Computed values

Q: What does r2SCAN on HSE06 geometries give for a substitutional Mn impurity at the Si site (Mn_Si) in 3C-silicon carbide (3C polytype, charge -1, spin 2, about Cs symmetry, nucleus: Si with 4 C at 1.86 to 1.90 Å, 3.07 Å from the atom with the most spin, mean of 4 alike, the higher in isotropic coupling's size of 2 such)?
A: The spin-up minus spin-down electron count in the atom's Voronoi cell is 0.018 electrons.

Task: estimate the DD-PBE0 on HSE06 geometries result for a Zr–vacancy defect pair (Zr_Hf–Vac_O) in o-hafnium oxide (Pca2₁) (charge +1, spin 1/2, on the O site with 3 Hf at a mean 2.10 Å, about C1 symmetry, nucleus: Hf with 6 O at 2.03 to 2.18 Å, 3.88 Å from the atom with the most spin) (remark: the electron may be partly the host's own).
Answer: spin-up minus spin-down electron count in the atom's Voronoi cell 0.180 electrons